We ran MACE-MPA-0 (machine-learned potential) on RbCeS2 (R-3m) (+2.4% uniaxial strain along [1-100]) and found that its minimum optical phonon frequency ω_min at the Γ point (imaginary modes negative) is 63.11 cm^-1.
We ran DFT-LDA on Al3BN4 (No. 215) and found that its minimum optical phonon frequency ω_min at the Γ point (imaginary modes negative) is 338.2 cm^-1, its average ε_∞ is 4.784, its mean long-wavelength refractive index is 2.187 and its Δn (n_e − n_o) is 0.000.
When ZrSi2C3 (No. 44) (-1.5% axial strain in the [010] direction) is calculated with HSE06 hybrid DFT, the minimum optical phonon frequency ω_min at the Γ point (imaginary modes negative) is 172.5 cm^-1.
When Na2HgGeTeSSe2 (P1) is calculated with PET-OMAD-S (machine-learned potential), the minimum optical phonon frequency ω_min at the Γ point (imaginary modes negative) is 34.49 cm^-1.
When MgPt5 (Cmmm) is calculated with EAM (force field), the minimum optical phonon frequency ω_min at the Γ point (imaginary modes negative) is 85.98 cm^-1.
When Mg3SiO (No. 221) is calculated with WC, the minimum optical phonon frequency ω_min at the Γ point (imaginary modes negative) is 169.7 cm^-1.
When Cs3Ag2Br (P4/mmm) is calculated with DFT-LDA, the minimum optical phonon frequency ω_min at the Γ point (imaginary modes negative) is 34.11 cm^-1.
When PbCl4 (No. 121) (under an applied pressure of 3 GPa) is calculated with PBEsol+D3(BJ), the minimum optical phonon frequency ω_min at the Γ point (imaginary modes negative) is 48.40 cm^-1.
We ran GGA-PBEsol on Ga2Pd3 (No. 139) and found that its minimum optical phonon frequency ω_min at the Γ point (imaginary modes negative) is 71.39 cm^-1.
When SnPbGe3Si3 (Pm) (-1.6% biaxial strain in the (001) plane) is calculated with r2SCAN meta-GGA, the minimum optical phonon frequency ω_min at the Γ point (imaginary modes negative) is 39.87 cm^-1.
We ran PET-OMat-S (machine-learned potential) on MgHgCd2S4 (No. 160) and found that its minimum optical phonon frequency ω_min at the Γ point (imaginary modes negative) is 27.11 cm^-1.
When Cd4ZnS5 (I-4m2) is calculated with r2SCAN meta-GGA, the minimum optical phonon frequency ω_min at the Γ point (imaginary modes negative) is 42.16 cm^-1, the directionally averaged lattice thermal conductivity κ_L at room temperature is 8.604 W/(m·K), the in-plane (⊥ c) lattice thermal conductivity at room temperature is 9.383 W/(m·K) and the Tr(κ_L)/3 at room temperature with zero isotopic mass variance is 8.922 W/(m·K).